First-principles data

ordered Cd₀.₅Zn₀.₅Te (I-42d) | r2SCAN's bands fitted to HSE06's (with spin-orbit coupling) | Eg used (HSE06+SOC) 1.61 eV
Ba₂Cu₃O₅ (Cmmm) | Boltzmann equation in the hybrid HSE06 | relative coherence contribution to the lattice thermal conductivity at room temperature (BTE, HSE06) 8.41 % | mode-averaged relative phonon linewidth ⟨Γ/ω⟩ (HSE06 + BTE, 300 K) 2.75 %
K2AgTaTe4 (Fddd) | phonons at Γ and the response to a field (r2SCAN+rVV10) | static dielectric constant used in AMSET 9.4 | effective energy of the polar optical phonons 12 meV
Ti₂V (I4/mmm) | PBEsol | bulk modulus B0 131 GPa
CaF₂ (Fm-3m), temperature: 300 | HSE06 | lattice thermal conductivity along the most conductive direction at room temperature from the Boltzmann transport equation with HSE06 8.17 W m⁻¹ K⁻¹ | mean lattice contribution to the thermal conductivity at room temperature with all elements monoisotopic (Boltzmann equation, HSE06) 8.20 W m⁻¹ K⁻¹ | fraction of the scattering of heat-carrying phonons arising from four-phonon (4ph) processes in an HSE06 Boltzmann transport calculation at room temperature 12.7 % | cutoff MFP giving half of the total lattice thermal conductivity at room temperature by the BTE with the HSE06 hybrid functional 7.4 nm | a-axis lattice thermal conductivity at room temperature (BTE, HSE06) 8.17 W m⁻¹ K⁻¹ | HSE06 phonon thermal conductivity in the b direction at room temperature from Boltzmann transport theory 8.17 W m⁻¹ K⁻¹; vs measured: thermal conductivity = 9.7 W/(m K)
Sc₄Pd₂In₅(10-1) slab (P2/m) | r²SCAN | E_surf 1.10 J m-2
CaHg5In2 (I4/mmm), (101) surface | r²SCAN (remark: perhaps lowered by a distortion) | E_surf 0.41 J m-2
Cu₂AlBSe₄ (I-4) | r2SCAN+rVV10 | lattice thermal conductivity along the a axis at room temperature from the Boltzmann transport equation with r2SCAN 5.44 W m⁻¹ K⁻¹ | BTE-calculated b-direction phonon thermal conductivity κph at room temperature in r2SCAN 5.44 W m⁻¹ K⁻¹ | κL,c(300 K) from DFT (r2SCAN) + phonon BTE 5.80 W m⁻¹ K⁻¹ | Λ50 at room temperature (phonon BTE, r2SCAN) 117.2 nm | average LTC at room temperature excluding isotope scattering, from r2SCAN Boltzmann transport calculations 5.66 W m⁻¹ K⁻¹ | 4ph scattering rate Γ_4ph normalised by the total rate for heat-carrying modes at room temperature (BTE with r2SCAN force constants) 8.9 %